First-principles data

Calculations on a Ga atom (bonded to 5 O; 3.61 Å from the defect) at an O vacancy holding two H (charge 0; as two H on metals; the missing O was bonded to 3 Zn; nearest metals Zn at 1.6 Å, Zn at 2.1 Å, Zn at 2.3 Å, Zn at 3.1 Å and In at 3.7 Å) in InGaZnO4 (amorphous, quench rate = 270 K/ps) with DFT (r2SCAN) (remark: not checked against measurements; a learned potential made the glass; with the core hole its sign may differ) yield an initial-state chemical shift of the Ga 1s binding energy from its mean in the defect-free film of 0.11 eV and a defect-induced initial-state shift in the Ga 1s binding energy of the same atom of 0.03 eV.